With DFT-r2SCAN, we obtain for niobium manganese silicide (Nb₃₆MnSi₂₃) (space group Pmm2) (NSP calculation) an energy of formation of -0.67 eV/atom.
With DFT-r2SCAN, we obtain for rhodium bismuth hydride (Rh₃BiH) (space group Pm-3m) an energy of formation of -0.09 eV/atom.
In the lab, WC (P-6m2) shows a formation enthalpy of -9.1 kcal/mol (hexagonal). Calculations on hexagonal WC (space group P-6m2) with DFT-r2SCAN yield an energy of formation of -0.17 eV/atom.
Calculations on Sr₈Y₃Cu₈ZrNb₄O₃₂ (space group Cm) with DFT-r2SCAN yield an energy of formation of -2.62 eV/atom.
With DFT-HSE06, we obtain for indium vanadium oxide (InV₂O₆) (space group C2/m) an energy of formation of -2.23 eV/atom.
Calculations on TiP₂S₆ (space group Fdd2) with DFT-r2SCAN yield an energy of formation of -0.70 eV/atom.
Calculations on Sb₂S₆O₂₁ (space group P-1) with HSE06+D3 yield an energy of formation of -1.27 eV/atom.
With DFT-r2SCAN, we obtain for RuPS (space group P21/c) an energy of formation of -0.69 eV/atom.
Calculations on Bi₁₄Te₁₃S₈ (space group R3) with r2SCAN+rVV10 yield an energy of formation of -0.34 eV/atom.
With DFT-r2SCAN, we obtain for zirconium niobium carbide (ZrNb₅C₆) (space group C2/m) (NSP calculation) an energy of formation of -0.70 eV/atom.
With r2SCANh, we obtain for Sc18WMo2O36 (space group P-3) an energy of formation of -3.54 eV/atom.
Calculations on intermetallic HfPt₆Sn (space group P4/mmm) with DFT-r2SCAN yield an energy of formation of -0.78 eV/atom.